Simulation summary

## Si: silicon with 1 As added and 2 Si removed, structure f62747
PBEsol results
relative energy (starting structure = 0): -0.69 eV

## HfO2: monoclinic HfO2 with 1 Ti added, and 1 Hf and 1 O removed, structure 7486c0
PBEsol results
relative energy (starting structure = 0): -0.45 eV